| crystal | symmetry | system | functional | remark | result |
|---|---|---|---|---|---|
| P1 Pd1 Y1 | P63/mmc | +3% (0001) biaxial strain, out-of-plane dimension fixed | hybrid DFT (HSE06) | - | lowest ω_opt(Γ) (< 0 if imaginary) -26.58 cm-1 |
| In5 Ni6 Sn1 | R32 | [0001], [1-100] shear strain component = +1.5% | PET-OMAD-S (machine-learned potential) | - | lowest ω_opt(Γ) (< 0 if imaginary) 56.20 cm-1 |
| B3Al2N3P2 | R3m | - | PET-OMat-S (machine-learned potential) | - | lowest ω_opt(Γ) (< 0 if imaginary) 63.87 cm-1 |
| Nb1 O6 Sn1 Ta1 | Cm | +1% (001) biaxial strain, out-of-plane dimension fixed | DFT (r2SCAN) | - | lowest ω_opt(Γ) (< 0 if imaginary) -74.51 cm-1 |
| Ba2NiTeO6 | Fm-3m | - | SevenNet-l3i5 (machine-learned potential) | not the ground state | lowest ω_opt(Γ) (< 0 if imaginary) 106.2 cm-1 |
| Bi4 Se7 Sn1 | P-3m1 | using the SnBi4S7 cell parameters | r2SCAN+rVV10 | - | lowest ω_opt(Γ) (< 0 if imaginary) 25.92 cm-1 |
| Ba1 Cs1 Rb1 S4 Th1 | P2/m | - | hybrid DFT (HSE06) | - | lowest ω_opt(Γ) (< 0 if imaginary) 43.70 cm-1 |
| F1 S1 Sr1 | C2/m | - | SOGGA | - | lowest ω_opt(Γ) (< 0 if imaginary) 95.02 cm-1; average electronic part of the relative permittivity 3.912; directionally averaged long-wavelength refractive index 1.978 |
| P1 S1 Se2 Tl1 | Immm | - | hybrid DFT (HSE06) | - | lowest ω_opt(Γ) (< 0 if imaginary) 17.11 cm-1 |
| Bi1 Cu1 S4 Zr1 | Imma | - | DFT (PBEsol) | - | lowest ω_opt(Γ) (< 0 if imaginary) 38.86 cm-1 |
| Ir1 Sr1 Zn2 | R3m | (0001) biaxial strain, ε = -4.5% | HSE12s | - | lowest ω_opt(Γ) (< 0 if imaginary) 53.51 cm-1 |
| Ca2 Ga1 Zn1 | Fm-3m | - | DFT (PBEsol) | - | lowest ω_opt(Γ) (< 0 if imaginary) 77.77 cm-1; e-ph coupling constant 0.537; electron mean free path (EMFP) at 300 K 5.585 nm |
| Cu1 Rh5 | P4/mmm | at 16 GPa | HISS | - | lowest ω_opt(Γ) (< 0 if imaginary) 102.6 cm-1 |
| Al2 In4 P1 Sb5 | P3m1 | (0001) biaxial strain, ε = +1.5% | DFT (PBEsol) | - | lowest ω_opt(Γ) (< 0 if imaginary) 23.83 cm-1 |
| Mg1 Nb2 Ni3 | P4/mmm | using the MgNb2Ir3 cell parameters | DFT (r2SCAN) | - | lowest ω_opt(Γ) (< 0 if imaginary) 72.35 cm-1 |
| ramsdellite titanium(IV) oxide | - | - | PET-OMAD-S (machine-learned potential) | - | lowest ω_opt(Γ) (< 0 if imaginary) 49.73 cm-1 |
| YScPt4Al2 | P-6m2 | - | PET-OMat-S (machine-learned potential) | - | lowest ω_opt(Γ) (< 0 if imaginary) 60.10 cm-1 |
| K2TlInCl8 | I-4 | - | DFT (PBEsol) | - | lowest ω_opt(Γ) (< 0 if imaginary) 32.23 cm-1; average electronic part of the relative permittivity 2.957; directionally averaged long-wavelength refractive index 1.720; optical birefringence (extraordinary minus ordinary) -0.009 |
| AgSbTe | C2/c | - | DFT (PBEsol) | - | lowest ω_opt(Γ) (< 0 if imaginary) 32.96 cm-1 |
| Al2 Ga1 In2 N5 | R3m | +1% [1-100] uniaxial strain | DFT (r2SCAN) | - | lowest ω_opt(Γ) (< 0 if imaginary) 62.46 cm-1 |
| Cd1 S1 Se2 Sn3 Te1 | Amm2 | - | SevenNet-0 (machine-learned potential) | - | lowest ω_opt(Γ) (< 0 if imaginary) -77.83 cm-1 |
| CsLiTe | P4/nmm | - | DFT-LDA | - | lowest ω_opt(Γ) (< 0 if imaginary) 49.31 cm-1 |
| AgBSe2 | I-42d | - | DFT (PBEsol) | - | lowest ω_opt(Γ) (< 0 if imaginary) 22.36 cm-1; average electronic part of the relative permittivity 9.400; directionally averaged long-wavelength refractive index 3.066; optical birefringence (extraordinary minus ordinary) -0.141 |
| Co1 In2 Pd1 | Fm-3m | - | MACE-MPA-0 (machine-learned potential) | - | lowest ω_opt(Γ) (< 0 if imaginary) 114.8 cm-1 |
| C2 Sc3 | R-3c | - | hybrid DFT (HSE06) | - | lowest ω_opt(Γ) (< 0 if imaginary) -295.2 cm-1 |
| PbWO4 | I41/a | on the lattice of CaWO4 | DFT (r2SCAN) | - | lowest ω_opt(Γ) (< 0 if imaginary) 29.81 cm-1 |
| BiN2F5 | Immm | - | PBEsol+D3 | doubtful: it relaxed to a cell whose proportions differ from the given one's by over 8% | lowest ω_opt(Γ) (< 0 if imaginary) 63.42 cm-1 |
| Al3 As3 Ga1 Sb1 | P3m1 | (0001) biaxial strain, ε = -2.4% | GFN1-xTB (tight binding) | - | lowest ω_opt(Γ) (< 0 if imaginary) -33.33 cm-1 |
| BaSeCl | Immm | - | DFT (r2SCAN) | - | lowest ω_opt(Γ) (< 0 if imaginary) 45.99 cm-1; average electronic part of the relative permittivity 3.579; directionally averaged long-wavelength refractive index 1.892 |
| fluorite-type nickel disilicide | - | - | vdW-DF-C09 | - | lowest ω_opt(Γ) (< 0 if imaginary) 305.7 cm-1 |
| Al1 In1 Sb2 | R3m | - | PET-OMAD-S (machine-learned potential) | - | lowest ω_opt(Γ) (< 0 if imaginary) 31.58 cm-1 |
| Mo1 Te8 Ti1 W2 | P-6m2 | -0.75% [11-20] uniaxial strain | r2SCAN+rVV10 | - | lowest ω_opt(Γ) (< 0 if imaginary) 14.03 cm-1 |